Computed values

| Compound | Space group | System | Theory | Remark | Result | experiment |
|---|---|---|---|---|---|---|
| CrRh4 | I4/m | -3% biaxial strain in the (001) plane, other dimensions held | PBEsol+DMFT | - | largest long-lived d-shell local moment in the paramagnetic state 1.304 Bohr magnetons; maximum short-time (τ = 0) d-shell moment 2.468 Bohr magnetons; quasi-particle mass in units of the bare band mass 1.700 | - |
| Cd2HgS3 | P3m1 | - | DFT (LDA) | - | incompressibility 65 GPa | - |
| Al2LiO6Ta | R-3 | - | DFT-HSE06 | - | formation energy -2.89 eV/atom | - |
| Co3FeMnPd3 | P4mm | - | MACE-MPA-0 (machine-learned potential) | - | average volume per atom 13.3 Å³ per atom | - |
| Ir2PtNi | Cmcm | - | vdW-DF2 | doubtful: the average over energy may be far from the value at the Fermi level itself, and can even change the other way | DOS within ~0.2 eV of EF 1.361 states/eV per atom | - |
| GaH5K2 | P4/mmm | - | DFT-PBEsol | - | hole effective mass (harmonic mean over directions) 0.650 m₀; VRH shear modulus G 15.29 GPa; E_VRH 37.11 GPa; c11 42.45 GPa; c12 1.40 GPa | - |
| C3Nb5Ti | R3 | - | RPA@r2SCAN | - | formation energy -0.60 eV/atom | - |
| NaPb3Ta2O9 | P-3m1 | - | DFT-r2SCAN | - | average volume per atom 13.9 Å³ per atom | - |
| NbMoCo10 | R-3 | - | DFT-r2SCAN | - | net magnetic moment μ 1.11 μ_B/atom | - |
| Co5Mo2Rh | Amm2 | +1% biaxial strain in the (010) plane | DFT-HSE06 | - | net magnetic moment μ 0.83 μ_B/atom | - |
| Al6Co5 | Immm | - | HSE12s | - | average volume per atom 11.8 Å³ per atom | - |
| NbVI6 | P-31m | - | DFT (LDA) | - | net magnetic moment μ 0.37 μ_B/atom | - |
| Ca2CsKSb2 | P4mm | on the lattice of CsKCa2Bi2 | DFT-PBEsol | - | threshold energy for strong absorption (10 per micrometer) 1.952 eV; power reflection coefficient at 589 nm 34.65 %; n at 589 nm 3.714; imaginary refractive index (589 nm) 0.714; n at 193 nm 0.933; imaginary refractive index (193 nm) 1.037 | - |
| SSeTi | - | ultrathin sheet, +2% uniaxial strain in its plane, at right angles to a shortest lattice vector | SevenNet-l3i5 (machine-learned potential) | - | elastic strain energy 2.399 meV/atom; uniaxial stress (tension positive) 1.096 N/m | - |
| NaO6ScTa2 | Fm-3m | - | DFT-PBEsol | - | formation energy -2.57 eV/atom | - |
| Fe3V | Pm-3m | - | RPA@PBEsol | doubtful: it includes the strain energy of another functional's geometry | formation energy 0.06 eV/atom | - |
| Mo2Zr | Fd-3m | on the lattice of ZrCo2 | DFT-r2SCAN | - | lowest optical-branch frequency at the BZ center (negative for an imaginary mode) 147.9 cm⁻¹ | - |
| OSc2Zr | P6_3/mmc | - | DFT (LDA) | - | computed band-gap energy 0.00 eV | - |
| AlCsSe2 | C2/c | - | SOGGA | - | hole effective mass (harmonic mean over directions) 1.289 m₀; VRH shear modulus G 7.58 GPa; E_VRH 19.38 GPa; polycrystalline Poisson's ratio ν (Hill average) 0.279; aggregate compressional wave velocity VP 2.477 km s⁻¹ | - |
| ZnCdAl4O8 | F-43m | at 8 GPa | DFT (LDA) | - | computed band-gap energy 3.44 eV | - |
| Ga2SSb2Se5 | Cm | -0.75% uniaxial strain along [001] | HSE06+D3 | - | average volume per atom 24.4 Å³ per atom | - |
| Ru8Si | I4/mmm | - | DFT-HSE06 | - | average volume per atom 13.2 Å³ per atom | - |
| Ta3W2Ru3 | Imm2 | - | PET-OMat-S (machine-learned potential) | - | incompressibility 246 GPa | - |
| CrHf2N5Zr2 | Immm | spins alternating (001) planes | DFT-HSE06 | - | DOS within ~0.4 eV of EF 0.240 states/eV per atom; largest local magnetic moment (spin contribution) 2.877 Bohr magnetons | - |
| NpSi3 | P4/mmm | +2.4% biaxial strain in the (001) plane | PET-OMat-S (machine-learned potential) | - | elastic strain energy 10.09 meV/atom; mean biaxial stress (tension positive) 4.060 GPa | - |
| C10H24As2O4 | C2/m | - | RS-DDH | - | computed Eg (direct) 6.684 eV | - |
| Ce4N4PdPt | Cmmm | - | DFT-PBEsol | - | average volume per atom 15.6 Å³ per atom | - |
| rhombohedral lanthanum oxide fluoride | - | - | QSGW | - | computed band-gap energy 7.46 eV | - |
| β-cristobalite silicon(IV) oxide | I-42d | +2.25% shear strain between [100] and [001] | DFT-HSE06 | - | conduction-band effective mass 0.56 m₀ | SiO2 (amorphous): electron mass 0.5 m_e (film, tunnelling effective mass, thermally grown thin oxide, Fowler-Nordheim tunnelling) |
| NO3Zr6 | R32 | R32 order with 0% unlike pairs | DFT-PBEsol | - | DOS within ~0.4 eV of EF 0.412 states/eV per atom; energy relative to the R3 ordering -0.626 meV/atom | - |
| BaMg3O6Sr2 | C2 | - | vdW-DF2 | - | conduction-band effective mass 0.40 m₀ | - |
| HfSSe7V3 | Cm | - | MACE-MPA-0 (machine-learned potential) | doubtful: it includes the strain energy of another functional's geometry | formation energy -0.86 eV/atom | - |